[DFT-HSE06] Ga₆Te₃SeS₂, ultrathin sheet (remark: doubtful: it includes the strain energy of another functional's geometry): mixing enthalpy ΔH_mix with respect to Ga₂TeSe and Ga₂TeS in the same 2D structure = -1.845 meV atom⁻¹
[DFT (LDA)] Ga₆Te₃Se₂S, ultrathin sheet: mixing enthalpy ΔH_mix with respect to Ga₂TeSe and Ga₂TeS in the same 2D structure = -0.365 meV atom⁻¹